Calculations on TaW2 in Fmmm (+0.75% uniaxial strain along [010]) with GGA-PBE yield a V/N of 16.8 Å³/atom.
Calculations on AlBNP in P-6m2 (+3% shear strain between [1-100] and [11-20]) with PBE+D3(BJ) yield an E_strained − E_unstrained of 5.504 meV atom⁻¹ and a shearing stress (τ) of 4.198 GPa.
With PET-MAD-S 1.6+D3(BJ) (machine-learned potential), we obtain for HfSi5N8 in Pm (+3.6% biaxial strain in the (001) plane, other dimensions held) an E_strained − E_unstrained of 41.21 meV atom⁻¹ and an average in-plane stress (σ_xx + σ_yy)/2 (tensile > 0) of 15.35 GPa.
Calculations on GeSi7 in R3 (-1% biaxial strain in the (0001) plane) with PET-OMAD-S (machine-learned potential) yield a V/N of 18.1 Å³/atom.